Task: estimate the HSE06 result for ordered ZrCuGe₀.₅Si₀.₅P [P4̄m2].
Answer: DOS near EF (about ±0.4 eV) 0.112 states/eV per atom

Q: What does LDA give for the (101̄0) surface of Cd₃S₂Te [P6₃mc] (film thickness 3.7 Å)?
A: The conduction band minimum below the vacuum level is 4.06 eV.

Task: estimate the HSE06 result for a phosphorus-for-silicon substitution (site 1 of 4) in ordered Ge₀.₇₅Si₀.₂₅ [P3m1] (substitution level 1/12).
Answer: maximum local spin moment 0.044 μB

Q: What does mBJ give for ordered In₀.₇₅Al₀.₂₅P₀.₅As₀.₅ [Cmm2]?
A: The harmonic mean of the directional hole effective masses is 0.269 mₑ.

Task: estimate the GAM result for a vanadium-for-niobium substitution in TaNb₂Mo₃ [P4/mmm] (substitution level 1/8) (remark: doubtful: it includes the strain energy of another functional's geometry).
Answer: energy of substitution 0.28 eV

Q: What does r2SCAN give for CuTi₂Bi₃ [P4̄m2]?
A: The DOS near EF (about ±0.4 eV) is 0.729 states/eV per atom.

Task: estimate the LDA result for the (110) surface of ScSeS [P-1] (11.5 Å film).
Answer: conduction band minimum below the vacuum level 4.67 eV

Q: What does r2SCAN+rVV10 give for a tellurium-for-bromine substitution in a sheet of scandium tribromide (ScBr₃) (substitution level 1/24)?
A: The IP is 6.66 eV.